{"formula": "CsGaF₄", "sg": "P4/mmm, #123", "xc": "r²SCAN + SOC", "valence-band spin splitting [meV]": 0.00, "coefficient α of the SOC-induced valence-band spin splitting [eV Å]": 0.00, "conduction-electron spin splitting [meV]": 0.00, "conduction-band spin-splitting coefficient α [eV Å]": 0.00}
{"formula": "Ag₃AlS₃", "sg": "P2₁/c, #14", "xc": "r²SCAN + SOC", "valence-band spin splitting [meV]": 0.00, "coefficient α of the SOC-induced valence-band spin splitting [eV Å]": 0.00, "conduction-electron spin splitting [meV]": 0.00, "conduction-band spin-splitting coefficient α [eV Å]": 0.00}
{"formula": "KLuZnS₃", "sg": "Cmcm, #63", "xc": "r²SCAN + SOC", "valence-band spin splitting [meV]": 0.00, "coefficient α of the SOC-induced valence-band spin splitting [eV Å]": 0.00, "conduction-electron spin splitting [meV]": 0.00, "conduction-band spin-splitting coefficient α [eV Å]": 0.00}
{"formula": "CaY4Si3O13", "sg": "P63", "xc": "r²SCAN + SOC", "valence-band spin splitting [meV]": 0.00, "conduction-electron spin splitting [meV]": 0.00}
{"formula": "Y₄OsCl₄", "sg": "C2/c, #15", "xc": "r²SCAN + SOC", "valence-band spin splitting [meV]": 0.00, "coefficient α of the SOC-induced valence-band spin splitting [eV Å]": 0.00, "conduction-electron spin splitting [meV]": 0.00, "conduction-band spin-splitting coefficient α [eV Å]": 0.00}
{"formula": "RhNbO₄", "sg": "P2/c, #13", "xc": "r²SCAN + SOC", "valence-band spin splitting [meV]": 0.00, "coefficient α of the SOC-induced valence-band spin splitting [eV Å]": 0.00, "conduction-electron spin splitting [meV]": 0.00, "conduction-band spin-splitting coefficient α [eV Å]": 0.00}
{"formula": "BaCo₄Sb₂O₁₂", "sg": "I4/m, #87", "xc": "r²SCAN + SOC", "valence-band spin splitting [meV]": 0.00, "coefficient α of the SOC-induced valence-band spin splitting [eV Å]": 0.00, "conduction-electron spin splitting [meV]": 0.00, "conduction-band spin-splitting coefficient α [eV Å]": 0.00}
{"formula": "Ba2B4Se13", "sg": "P21/c", "xc": "r²SCAN + SOC", "valence-band spin splitting [meV]": 0.00, "coefficient α of the SOC-induced valence-band spin splitting [eV Å]": 0.00, "conduction-electron spin splitting [meV]": 0.00, "conduction-band spin-splitting coefficient α [eV Å]": 0.00}
{"formula": "SrCaGeS₄", "sg": "P2₁/m, #11", "xc": "r²SCAN + SOC", "valence-band spin splitting [meV]": 0.00, "coefficient α of the SOC-induced valence-band spin splitting [eV Å]": 0.00, "conduction-electron spin splitting [meV]": 0.00, "conduction-band spin-splitting coefficient α [eV Å]": 0.00}
{"formula": "Ba₃Bi₂O", "sg": "Pbam, #55", "xc": "r²SCAN + SOC", "valence-band spin splitting [meV]": 0.00, "coefficient α of the SOC-induced valence-band spin splitting [eV Å]": 0.00, "conduction-electron spin splitting [meV]": 0.00, "conduction-band spin-splitting coefficient α [eV Å]": 0.00}
{"formula": "BaPdMoO₆", "sg": "P312, #149", "xc": "r²SCAN + SOC", "valence-band spin splitting [meV]": 130, "conduction-electron spin splitting [meV]": 4}
{"formula": "FrNaTe", "sg": "P4/nmm, #129", "xc": "r²SCAN + SOC", "valence-band spin splitting [meV]": 0.00, "coefficient α of the SOC-induced valence-band spin splitting [eV Å]": 0.00, "conduction-electron spin splitting [meV]": 0.00, "conduction-band spin-splitting coefficient α [eV Å]": 0.00}
{"formula": "SrMo₂O₄(AsO₄)₂", "sg": "P2₁/c, #14", "xc": "r²SCAN + SOC", "valence-band spin splitting [meV]": 0.00, "coefficient α of the SOC-induced valence-band spin splitting [eV Å]": 0.00, "conduction-electron spin splitting [meV]": 0.00, "conduction-band spin-splitting coefficient α [eV Å]": 0.00}
{"formula": "MgCdBr4", "sg": "C2/m", "xc": "r²SCAN + SOC", "valence-band spin splitting [meV]": 0.00, "coefficient α of the SOC-induced valence-band spin splitting [eV Å]": 0.00, "conduction-electron spin splitting [meV]": 0.00, "conduction-band spin-splitting coefficient α [eV Å]": 0.00}
{"formula": "CsRb(SH)₂", "sg": "Pm, #6", "xc": "r²SCAN + SOC", "valence-band spin splitting [meV]": 0.00, "coefficient α of the SOC-induced valence-band spin splitting [eV Å]": 0.09, "conduction-electron spin splitting [meV]": 0.00}
{"formula": "SrCa₂ZnO₄", "sg": "Cmcm, #63", "xc": "r²SCAN + SOC", "valence-band spin splitting [meV]": 0.00, "coefficient α of the SOC-induced valence-band spin splitting [eV Å]": 0.00, "conduction-electron spin splitting [meV]": 0.00, "conduction-band spin-splitting coefficient α [eV Å]": 0.00}
{"formula": "C₁₁H₁₁NO₃S", "sg": "P1̄, #2", "xc": "r²SCAN + SOC", "valence-band spin splitting [meV]": 0.00, "coefficient α of the SOC-induced valence-band spin splitting [eV Å]": 0.00, "conduction-electron spin splitting [meV]": 0.00, "conduction-band spin-splitting coefficient α [eV Å]": 0.00}
{"formula": "Ba₄OS₃", "sg": "Pmm2, #25", "xc": "r²SCAN + SOC", "valence-band spin splitting [meV]": 0.00, "conduction-electron spin splitting [meV]": 0.00}
{"formula": "Cs₂RaP₂O₆", "sg": "R3̄m, #166", "xc": "r²SCAN + SOC", "valence-band spin splitting [meV]": 0.00, "coefficient α of the SOC-induced valence-band spin splitting [eV Å]": 0.00, "conduction-electron spin splitting [meV]": 0.00, "conduction-band spin-splitting coefficient α [eV Å]": 0.00}
{"formula": "Tl₄Nb₂O₇", "sg": "P3̄m1, #164", "xc": "r²SCAN + SOC", "valence-band spin splitting [meV]": 0.00, "coefficient α of the SOC-induced valence-band spin splitting [eV Å]": 0.00, "conduction-electron spin splitting [meV]": 0.00, "conduction-band spin-splitting coefficient α [eV Å]": 0.00}
{"formula": "AuPS₂", "sg": "Pm, #6", "xc": "r²SCAN + SOC", "valence-band spin splitting [meV]": 10, "conduction-electron spin splitting [meV]": 59}
{"formula": "CsCdScO₃", "sg": "Cmcm, #63", "xc": "r²SCAN + SOC", "valence-band spin splitting [meV]": 0.00, "coefficient α of the SOC-induced valence-band spin splitting [eV Å]": 0.00, "conduction-electron spin splitting [meV]": 0.00, "conduction-band spin-splitting coefficient α [eV Å]": 0.00}
{"formula": "C₁₀H₁₂CdO₈", "sg": "C2/c, #15", "xc": "r²SCAN + SOC", "valence-band spin splitting [meV]": 0.00, "coefficient α of the SOC-induced valence-band spin splitting [eV Å]": 0.00, "conduction-electron spin splitting [meV]": 0.00, "conduction-band spin-splitting coefficient α [eV Å]": 0.00}
{"formula": "Sn₃Se₂I₂", "sg": "C2/m, #12", "xc": "r²SCAN + SOC", "valence-band spin splitting [meV]": 0.00, "coefficient α of the SOC-induced valence-band spin splitting [eV Å]": 0.00, "conduction-electron spin splitting [meV]": 0.00, "conduction-band spin-splitting coefficient α [eV Å]": 0.00}